Computed values

| Formula | Symmetry | System | Theory | Remark | Result |
|---|---|---|---|---|---|
| reaction Si3H8* → SiH3SiH2* + SiH3* on Si-terminated CoSi2(111) precovered with 1.8 PF3 per nm² | - | slab cell with a surface area of 1.12 nm² | harmonic transition-state theory on optB88-vdW//rev-vdW-DF2 | the same calculation in rev-vdW-DF2 missed its lab check on clean surfaces' barriers; an adsorbed state may be short-lived | log10 of the backward rate constant in s⁻¹ (300 °C, per site at unit coverages) -4.5 |
| Ca diffusion along the Σ11 (113)[1-10] symmetric tilt grain boundary in fcc Rh | - | - | RPBE | the same calculation in r2SCAN missed its lab check | activation energy including any defect formation (along [1-10]) 2.44 eV; activation energy including any defect formation (along [33-2]) 2.89 eV; activation energy in the easiest direction minus the bulk's -0.47 eV; activation energy in the easiest direction minus the bulk's, plus the segregation energy -1.14 eV |
| a-InGaZnO4 surface at a coverage of 6.9 OH/nm² | - | band of the bend of OH bonded to Ga and In (the 3rd highest in wavenumber of 3 such; one mode per cell) at the reacting site after the step O-H* + O-SiH2(NEt2)* → (O)2SiH2* + HNEt2 (earlier: SiH2(NEt2)2 binds at O-H and loses NEt2 as HNEt2), 1.2 nm² per periodic cell | GGA-PBEsol | such values missed their lab check in r2SCAN+rVV10; one small patch, and a learned potential made the glass; the product may have lower forms | harmonic wavenumber 857 cm-1 |
| Zn2SnO4 (P4122) with Ce on 25% of the Sn sites (3.1×10²¹ cm⁻³) | - | periodic array of neutral dopants, at the undoped r2SCAN lattice, no spin-orbit coupling | TASK on r2SCAN geometries | not checked against measurements | calculated mean energy of the second-lowest impurity band in the gap (above the valence band edge) 2.80 eV; calculated bottom of the second-lowest impurity band in the gap (above the valence band edge) 2.76 eV; calculated top of the second-lowest impurity band in the gap (above the valence band edge) 2.82 eV; filling of the second-lowest impurity band in the gap 0.0 %; share on Ce of the second-lowest impurity band in the gap 97 %; share on Ce's neighbors of the second-lowest impurity band in the gap 2 % |
| monoclinic HfO2(-111), initially bare, with O replaced by S at 3.1 per nm² | - | recoil ejection of S from the surface, PKA: outermost S with 2 S–Hf bonds to the surface, direction: outward normal, cell: 1.31 nm², temperature: 0 K | r2SCAN molecular dynamics | not checked against measurements | threshold recoil energy 7.77 eV; ratio of the threshold recoil energy to the frozen-atom removal energy 1.09 |
| gaseous Fe(allyl) | - | name: (allyl)iron | binary-encounter-Bethe (BEB) theory on G0W0 levels//ωB97X-D3(BJ) | not checked against measurements; a ground state's spin is unsure | peak total electron-impact ionization cross section 12.3 Å²; electron energy at the peak of the ionization cross section 74 eV |
| interstitial H in amorphous Sn-Zn-O with an Sn/Zn atomic ratio of 1/2 | - | structure 2, 154 atoms per cell | HSE06 + transition-state theory with r2SCAN prefactors | a learned potential made the glass; the activation energy is too high, to judge by measurements on In-Ga-Zn oxides | log10 of the defect's diffusivity in cm²/s (at 100 °C, Fermi level at the conduction band minimum, with trapping at charge -1) -16.1; log10 of the defect's diffusivity in cm²/s (at 200 °C, Fermi level at the conduction band minimum, with trapping at charge -1) -12.7; log10 of the defect's diffusivity in cm²/s (at 300 °C, Fermi level at the conduction band minimum, with trapping at charge -1) -10.5; log10 of the defect's diffusivity in cm²/s (at 400 °C, Fermi level at the conduction band minimum, with trapping at charge -1) -9.0 |
| amorphous In-Zn oxide (In:Zn = 1:3) | - | O atom (bonded to 1 In and 3 Zn; 3.03 Å from the defect) at an O vacancy with one H 3.2 Å away (charge -1; as H on metal; the missing O was bonded to 4 Zn; the metals nearest to the vacant site are Zn at 1.5 Å, Zn at 1.6 Å, Zn at 2.0 Å, Zn at 2.7 Å and Zn at 3.2 Å) | LAK on r2SCAN geometries | such values missed their lab check; a learned potential made the glass; it may ionize in a larger cell; metals trap two of the electrons, and in HSE06 such forms are almost never as stable as charge +1 | quadrupole coupling C_Q of ¹⁷O -2.43 MHz |
| (101) surface of α-cristobalite SiO2 with 4.9 F/nm² | - | ligand transfer F* + PCl3 → Cl* + PFCl2, which hands Cl to a top Si atom (originally bonded to 3 O and 1 F), 1.63 nm² slab cell | RPBE//r2SCAN+rVV10 | r2SCAN+rVV10 missed its lab check on barriers | activation barrier (from the adsorbed state) 2.23 eV; transition-state energy (relative to the separated reactants) 2.47 eV; reverse barrier (from the adsorbed products) 2.02 eV; overall barrier (largest rise from any state to a later one, desorption included) 2.47 eV |
| a single Mo adatom at a B step (with a triangular microfacet) of fcc Co(111) | - | - | transition-state theory on RPBE | the same calculation in r2SCAN+rVV10 missed its lab check on barriers; the adatom is metastable, as it's lower once it enters or rearranges the surface; functionals disagree on its spin | rate per path of descending the step by a hop (25 °C) 0.28 s⁻¹; rate per path of descending the step by a hop (100 °C) 130 s⁻¹; rate per path of descending the step by a hop (250 °C) 130000 s⁻¹; rate per path of descending the step by a hop (400 °C) 6.3e+06 s⁻¹ |
| clean Ir(111) surface | - | O atom (bonded to 3 Ir of the surface) of the adsorbed product of the step RuO4 → RuO3* + O*, surface concentration Γ = 0.98 nm⁻² | r2SCAN on r2SCAN+rVV10 geometries | the product may have lower forms | Bader charge of O (ground state) -0.77 e; Bader charge of O (with the core hole, counting its charge) -0.61 e; adsorbate's gain of Bader electrons with the core hole (which overstates the charge transfer) 0.87 |
| bare rutile TiO2(110) | - | ordered monolayer of the carboxylic acid C13H26O2 (R-COOH → RCOO* + H*, R = dodecyl, H* on a surface anion), Γ = 3.49 molecules nm⁻², 2/cell | BEEF-vdW on rev-vdW-DF2 geometries | this kind of calculation missed its lab check; sensitive to the slab's thickness; such changes were mostly too negative | change in work function on coating (the step in the vacuum level, with no band bending) -1.19 eV |
| wurtzite aluminum nitride | #186 | Al-on-N antisite, net spin moment: 0 μB for charge +4, 1 μB for charge +3 | r²SCAN | the same atoms are lower as another defect; one charge is never the lowest (negative U); an unsure charge correction; such energies were too low in their lab check | vertical emission energy if radiative (electron capture at charge +4) 1.89 eV; vertical photoionization energy (electron release from charge +3) 4.42 eV; vertical emission energy if radiative (hole capture at charge +3) 0.48 eV; vertical photoionization energy (hole release from charge +4) 3.01 eV |
| gaseous ReCl5 | - | name: rhenium pentachloride | binary-encounter-Bethe (BEB) theory on G0W0 levels//ωB97X-D3(BJ) | not checked against measurements | peak total electron-impact ionization cross section 22.2 Å²; electron energy at the peak of the ionization cross section 69 eV |
| palladium monosilicide (PdSi) | #62 | free-standing [001] nanowire (d = 0.43 nm), 6-atom Pd3Si3 repeat unit, axial transport at 300 K | PBEsol + non-self-consistent spin-orbit coupling on rescaled r2SCAN geometries | not checked against measurements; partly reconstructed from the ideal cut | ballistic conductance (Fermi level shifted by -0.2 eV) 0.0615 G₀; ballistic conductance (Fermi level shifted by -0.1 eV) 0.0014 G₀; ballistic conductance (Fermi level shifted by +0.1 eV) 0.0023 G₀; ballistic conductance (Fermi level shifted by +0.2 eV) 0.100 G₀ |
| Ga-N bond breaking by HF(aq) in GaN modeled as a GaCl2(H2O)-NHGa(OH)2(H2O) cluster | - | explicit solvation by 3 further H2O, 1 mol dm⁻³ etchant, mechanism in which the metal first coordinates the new ligand | r2SCAN-D4/SMD//B3LYP-D4 | this method missed its lab check; the metal has fewer neighbors than in many solids, so may react far more easily than its film; the metal may hold too few waters; ωB97M-V's barriers on metals are below measured ones; forms with a further bridge, which can be much lower, were left out | Gibbs energy barrier at 25 °C (largest rise from the reactants or any minimum reached first) 58.2 kJ/mol; log10 of the Eyring rate per bond in s⁻¹ (25 °C, 1 mol/L of etchant) 2.6 |